ωB97M-V//ωB97X-D3(BJ) gives gaseous AsH2(OH) (name: hydroxyarsine) an energy of the relaxed cation relative to the cation at the neutral geometry of -1.02 eV.
CCSD(T)//PBE0-D3(BJ) predicts that the gas-phase reaction Sn(SMe)4 → Sn(SMe)3 + SMe (remark: not checked against measurements) has a bond strength as the dissociation enthalpy at T = 298 K of 274.6 kJ/mol.
PBE0-D3(BJ)//ωB97X-D3(BJ) gives gaseous Ni(OH)2⁺ (quartet, cation of: dihydroxonickel) (remark: the doublet is spin-contaminated, so the true gap may differ much) an electronic energy of the S = 1/2 state relative to the S = 3/2 state of 0.42 eV.
HSE06 predicts that an O vacancy in amorphous In-Ga-Zn oxide (In:Ga:Zn = 2:1:3) (162-atom sample no. 7, Fermi level at the conduction band minimum, against ½O2) (remark: a learned potential made the glass; not checked against measurements) has a lowest defect formation energy over all sites, charge state +2 of 2.18 eV and a lowest defect formation energy over all sites, charge state 0 of 2.60 eV.
r2SCAN gives an interstitial hydrogen atom next to a carbon interstitial (H_i–C_i) in cubic diamond (C) (charge -1, Cs symmetry, local vibrational mode: the 7th highest of 7 found about its light atoms, mostly of atoms other than the defect's H and C) a mode kinetic energy fraction on the larger contributor of 2 nearby C atoms of 0.22, a kinetic-energy fraction of the mode carried by the higher-contributing of 2 C atoms 1.44 Å from the defect's C of 0.21, a fraction of the mode's kinetic energy on a C atom 1.44 Å from the defect C (smaller fraction of 2 such atoms) of 0.15 and a fraction of the mode's kinetic energy on a nearby C atom (smaller contribution of 2 such atoms) of 0.12.
RPBE//rev-vdW-DF2 predicts that atomic O adsorbed on Ru(0001) precovered with 0.6 cymene per nm² (1.59 nm² cell, cymene: p-cymene) (remark: the same calculation in rev-vdW-DF2 missed its lab check on clean surfaces; the clean surface's cell may differ in width) has a coverage-induced change in adsorption energy from the clean surface (positive if weaker) of -0.06 eV.
PBE0-D3(BJ)//ωB97X-D3(BJ) gives the ionizing electron–Ta(NH2)2 collision in the gas phase that yields the Ta(NH2) cation, a neutral NH2 fragment and 2 free electrons (remark: not checked against measurements; a ground state's spin is unsure) a thermochemical reaction threshold ΔE(0 K) of 11.08 eV.
RPBE//rev-vdW-DF2 predicts that WH2* on W(110) (remark: the same calculation in rev-vdW-DF2 missed its lab check) has a formation energy relative to W(s) and H2(g) of -0.04 eV.